reduced-density amorphous InGaZnO4 (ρ = 4.75 g cm⁻³), O atom (bonded to 3 In; 2.85 Å from the defect) at interstitial H (charge -1; as H on metal; nearest metals Ga at 1.6 Å, In at 2.2 Å, Zn at 3.5 Å, Zn at 3.8 Å and In at 4.0 Å) | HSE06 on r2SCAN geometries (remark: such values missed their lab check; a learned potential made the glass; usually not the lowest form at this charge) | ¹⁷O quadrupolar coupling constant C_Q 3.71 MHz